DFT results

DFT (LDA) gives BeZnBr4 (space group I222) (remark: doubtful) a directionally averaged hole effective mass (harmonic mean) of 3.752 m_e. LAK predicts that Na3HF2 (space group P-3m1) (remark: doubtful) has a directionally averaged hole effective mass (harmonic mean) of 1.995 m_e. DFT-PBEsol gives ZrCs2Cl4Br2 (space group C2/m) (remark: doubtful) a directionally averaged hole effective mass (harmonic mean) of 3.017 m_e. r2SCAN+SOC gives CdSrBa2S4 (space group P2/m) a directionally averaged hole effective mass (harmonic mean) of 0.633 m_e. DFT-PBEsol predicts that Cd2Zn2Se3Te (space group Cm) has a directionally averaged hole effective mass (harmonic mean) of 0.162 m_e. vdW-DF3-opt2 gives Si3GeC6 (space group Cm) a directionally averaged hole effective mass (harmonic mean) of 0.385 m_e. HLE17 predicts that ZnCs2GeTe4 (space group I-42m) has a directionally averaged hole effective mass (harmonic mean) of 0.792 m_e. DFT-PBEsol predicts that Al2TeSe4 (space group I4/m) has a directionally averaged hole effective mass (harmonic mean) of 0.869 m_e, a G_H of 22.02 GPa, a polycrystalline Young's modulus (Hill) of 50.58 GPa, a stiffness matrix element C11 of 51.58 GPa and a stiffness matrix element C12 of -4.35 GPa. BEEF-vdW predicts that InSc6YN8 (space group Cmmm) has a directionally averaged hole effective mass (harmonic mean) of 0.406 m_e. DFT-PBEsol gives AlGa2ScN4 (space group Pmm2) a directionally averaged hole effective mass (harmonic mean) of 1.422 m_e, a G_H of 74.78 GPa, a polycrystalline Young's modulus (Hill) of 196.5 GPa, a VRH Poisson's ratio of 0.314 and a longitudinal sound velocity v_l (polycrystalline) of 7.658 km s⁻¹. DFT (r2SCAN) gives K2HSeI (space group P2_1/m) a directionally averaged hole effective mass (harmonic mean) of 1.578 m_e and a highest Gamma-point phonon wavenumber of the calculated cell of 2362 1/cm. hybrid DFT (HSE06) predicts that NaGaS2 (space group I4/mcm) has a directionally averaged hole effective mass (harmonic mean) of 0.855 m_e, a G_H of 14.54 GPa, a polycrystalline Young's modulus (Hill) of 38.03 GPa, a stiffness matrix element C11 of 58.97 GPa, a stiffness matrix element C12 of 24.40 GPa and a stiffness matrix element C13 of 6.50 GPa.